First-principles data

formula & symmetry & system & functional & remark & result \\
\hline
Y$_{2}$AuO$_{2}$ (yttrium gold oxide) & I4/mmm & - & LDA & - & formation energy per atom -2.90 eV atom⁻¹ \\
CaTlO6Cl & P312 & - & LDA & - & frequency of the lowest Γ-point optical mode (negative values denote imaginary frequencies) -53.29 cm^-1 \\
Cs$_{2}$H$_{2}$S & C2/c & - & PET-MAD-S 1.6 (machine-learned potential) & without LO-TO splitting & highest-frequency Γ mode without LO–TO splitting 4381 cm^-1 \\
NaLiBe2As2 & P-3m1 & on the lattice of NaLiBe2P2 & WC & - & calculated E$_{g}$ 1.13 eV \\
W-Ti-Al compound WTiAl$_{10}$ & P312 & - & WC & - & density of states within about 0.4 eV of the Fermi energy 0.511 states/eV per atom \\
As$_{2}$B$_{2}$InSb & Imm2 & - & r2SCAN & - & density of states within about 0.2 eV of the Fermi energy 0.226 states/eV per atom \\
yttrium niobate & P2/c & - & r2SCAN & - & hole effective mass (harmonic mean over directions) 1.776 mₑ \\
ordered CaCd$_{0.5}$Zn$_{0.5}$TeSe & Pmm2 & - & r2SCAN & without LO-TO splitting & highest-frequency Γ mode without LO–TO splitting 227 cm^-1 \\